First-principles data

| Crystal | Symmetry | experiment | Theory | Phonon-limited resistivity at 300 K [μΩ cm] |
|---|---|---|---|---|
| orthorhombic CaGa | No. 63 | - | r²SCAN | 43.0 |
| YRh4Ge6 | I-42m | - | r²SCAN | 65.0 |
| hexagonal NiTa3S6 | No. 182 | resistivity 240 μΩ cm (298 K, layered crystal) | GGA-PBEsol | 120.0 |
| cubic Fe7Co | No. 229 | - | GGA-PBEsol | 7.5 |
| cubic ScRhSb | No. 216 | - | r²SCAN | 30.0 |
| CsCl-type LaTl | Pm-3m | - | r²SCAN | 56.0 |
| La3TiSb5 | P63/mcm | - | r²SCAN | 49.0 |
| tetragonal NdMg12 | No. 139 | - | r²SCAN | 13.0 |
| AlTi3N2 MAX phase | - | - | r²SCAN | 64.0 |
| Zr3C2O | C2/m | - | r²SCAN | 18.0 |
| rhombohedral B13C2 | No. 166 | - | r²SCAN | 47.0 |
| tetragonal TiW3 | No. 123 | - | PBEsol + SOC | 9.6 |
| Sc2SbSe | Pmmn | - | r²SCAN | 25.0 |
| Co2FeAl | P4/mmm | - | GGA-PBEsol | 9.1 |
| hexagonal Ti5Ge3C | No. 193 | - | r²SCAN | 75.0 |
| orthorhombic TbRuSi | No. 62 | - | r²SCAN | 76.0 |
| cubic Zr3Cu2Zn | No. 227 | - | r²SCAN | 240.0 |
| orthorhombic ErCoC2 | No. 38 | - | r²SCAN | 53.0 |
| rhombohedral Sc2AsTe | No. 166 | - | PBEsol + SOC | 22.0 |
| Mo2GaC MAX phase | - | - | r²SCAN | 32.0 |
| YCd3 | Fm-3m | - | r²SCAN | 15.0 |
| cubic Ni8N | No. 225 | - | GGA-PBEsol | 26.0 |
| tetragonal Zr3P | No. 86 | - | GGA-PBEsol | 200.0 |
| hexagonal Zr6CoAs2 | No. 189 | - | r²SCAN | 62.0 |
| alpha-cerium metal | No. 225 | Ce (γ, Fm-3m): resistivity 74.4 μΩ cm (298 K) | r²SCAN | 16.0 |
| NiRhP | P4/nmm | - | r²SCAN | 19.0 |
| tetragonal Mn2RhPt | No. 139 | - | GGA-PBEsol | 24.0 |
| YTe3 | Cmcm | - | PBEsol + SOC | 18.0 |
| hexagonal EuGe3 | No. 194 | - | GGA-PBEsol | 36.0 |
| Heusler Rh2MnSn | No. 225 | - | GGA-PBEsol | 14.0 |
| hexagonal TbNiAl | No. 189 | - | r²SCAN | 47.0 |
| orthorhombic TaW3 | No. 71 | - | r²SCAN | 4.3 |